Simulation summary

With PBEsol at r2SCAN's lattice, we obtain for Be on Al's site next to a vacancy of As in zinc-blende AlAs (F-43m) (charge +2, C3v symmetry) a mean bond length d_Be–As from the defect Be to its 3 nearest As atoms (64-atom host supercell, 1×1×1 k-mesh) of 2.203 Å.